| compound | space group | functional | minimal coincident interface area (MCIA) with Ni(001) at 2% tolerance [Å²] | ε_misfit on Ni(001) (best simple lattice match) [%] |
|---|---|---|---|---|
| strontium technetium oxide (SrTcO3) | Pnma | r2SCAN | 30 | 12.3 |